Simulation summary

We ran transition-state theory on rev-vdW-DF2//r2SCAN+rVV10 on Mo(CO)6 adsorbed on a full inhibitor layer of CF3COOH (bound by CF3COOH + OH* → C2O2F3* + H2O; 3.4 per nm²) on amorphous SiO₂ surface with an OH density of 4.1 nm⁻² (cell footprint 1.45 nm², gas pressure set to 10 Pa) (remark: not checked against measurements; one patch of a glass that a learned potential made; the slab has a lower form; with estimated vibrations) and found that its log10 of the equilibrium fractional coverage of the molecular (non-dissociated) precursor state at 250 °C, ignoring its reactions is -9.1.
We ran HSE on the vacancy-H pair (V_Si–Hᵢ) in beta-SiC (3C polytype, charge 0, spin 3/2, about C3v symmetry, nucleus: C with 3 Si at 1.85 Å, with the most spin, mean of 3 alike) (remark: a state with opposed spins is lower; not HSE06's ground state) and found that its smallest-magnitude principal value of the ¹³C hyperfine tensor is 11.9 MHz, its middle principal component of the carbon-13 HFC tensor (ordered by magnitude) is 12.1 MHz, its A(¹³C) principal value (largest in magnitude) is 76.2 MHz and its core contribution to A_iso(¹³C) is -24.6 MHz.
When single Ir atom on unsupported 1H-phase MoSe₂ monolayer with a pore left by removing one Mo and its full shell of six Se is calculated with RPBE on r2SCAN+rVV10 geometries (remark: the same calculation in r2SCAN+rVV10 missed its lab check; includes a lasting relaxation of the sheet; the empty opening is metastable), the −ΔE_ads at the most stable site, relative to the free atom is 7.55 eV and the lowest-energy-site energy with respect to an adatom on the pristine monolayer is -5.36 eV.
We ran HSE06 at r2SCAN's lattice on the B interstitial in monoclinic HfO₂ (space group P2₁/c, no. 14) (charge +1, C1 symmetry, local vibrational mode: the 2nd highest of 2, an asymmetric O-B-O stretch) (remark: its lab check passed, but had no case like this) and found that its harmonic vibrational frequency is 1037 1/cm.
When gaseous SiFCl2I (name: dichlorofluoroiodosilane) is calculated with binary-encounter-Bethe (BEB) theory on Hartree-Fock orbitals with an ωB97M-V threshold (remark: not checked against measurements), the Maxwellian electron-impact ionization rate coefficient at Te = 2 eV is 3.5e-16 m³/s, the Maxwellian electron-impact ionization rate coefficient at Te = 3 eV is 3e-15 m³/s, the Maxwellian electron-impact ionization rate coefficient at Te = 5 eV is 1.9e-14 m³/s and the Maxwellian electron-impact ionization rate coefficient at Te = 10 eV is 9.9e-14 m³/s.
We ran DD-PBE0 on HSE06 geometries on a Li-for-Ga substitution in wurtzite GaN (charge +1, spin 3/2, about Cs symmetry, nucleus: Li with 4 N at 1.95 to 2.20 Å, part of the defect, 2.13 Å from the atom with the most spin) (remark: a lower, rearranged state exists; the ground state is unsure) and found that its isotropic hyperfine constant a(⁷Li) is -6.04 MHz, its anisotropic ⁷Li hyperfine constant b (A∥ = a + 2b) is -0.55 MHz, its nuclear quadrupole coupling constant of lithium-7 is 0.18 MHz and its spin density integrated over the atom's Voronoi cell is 0.098 electrons.
We ran r2SCAN on PBEsol geometries on randomly distributed N interstitials in Rh (space group Fm3̄m, no. 225) (concentration of 12.0 per 100 host sites) and found that its Fermi-level DOS per atom is 1.4 states/(eV atom).
We ran LAK + defect scattering theory on an Al-site vacancy in Pt₂Al₃ (space group P3̄m1, no. 164) (Al sublattice, 2d sites) (remark: not checked against measurements) and found that its orientationally averaged specific residual resistivity (dilute limit) is 14.7 μΩ cm per at.%.
We ran HSE on Na on Zr's site in ZrO2 (space group Pca21) (with the pure elements as reservoirs) (remark: a hybrid suits this metal reservoir poorly; not checked against measurements) and found that its ΔHf (EF = E_VBM + Eg/2) is 7.28 eV, its ground-state defect charge for EF − EV = Eg/2 is -3 e, its formation energy in the 0 charge state with the Fermi level at the valence band maximum is 11.45 eV, its formation energy in the -1 charge state with the Fermi level at the valence band maximum is 12.53 eV and its formation energy in the -3 charge state with the Fermi level at the valence band maximum is 15.57 eV.
When a C-for-O substitution in monoclinic Ga₂O₃ (O site surrounded by 3 Ga atoms averaging 1.87 Å away, m_tot(q = +1) = 1 μB, m_tot(q = 0) = 0 μB) is calculated with HSE06 + one-dimensional multiphonon theory (remark: one charge is never the lowest (negative U); other routes probably dominate; such values missed their lab check badly, and real capture can be far faster), the direct multiphonon electron capture cross-section at 300 K, charge state +1 is 3.6e-17 cm², the direct multiphonon electron capture cross-section at 150 K, charge state +1 is 3.4e-17 cm², the direct multiphonon electron capture cross-section at 450 K, charge state +1 is 4.3e-17 cm², the electron capture coefficient Cn at 300 K by direct multiphonon capture, initial charge state +1 is 8.1e-10 cm³/s and the thermal activation energy of σn near 300 K, electron capture at q = +1 is 0.01 eV.
When the aqueous cleavage of the Si-O bond of Si(OH)3-OCH3 (a cluster model of deposited SiO2) by water (associative mechanism in pure water, 3 extra explicit H2O, alternative to the lowest-energy path found) is calculated with r2SCAN-D4/SMD//B3LYP-D4 (remark: this method missed its lab check), the Gibbs free energy barrier at 25 °C (largest rise from the reactants or any preceding minimum) is 76.4 kJ/mol.
When monoclinic (P21/c) ZrO2 with Ga on 12.5% of the cation sites and compensating vacancies on 3.12% of the O sites (clamped to the polar phase's (001) plane at +2% biaxial strain, in its own lowest orientation, one quasi-random Zr28Ga4O62 cell) is calculated with GGA-PBEsol (remark: not checked against measurements), the mean strain-clamped static permittivity, electronic plus ionic is 21.6, the static relative permittivity perpendicular to the film, strain fixed, long and twofold axes in-plane is 23.9, the ⟨ε∞⟩ is 5.18, the lowest principal static κ at fixed strain is 17.8, the ε2^S (static, ε1^S ≤ ε2^S ≤ ε3^S, principal values) is 22.7 and the maximum principal static dielectric constant, strain-clamped is 24.1.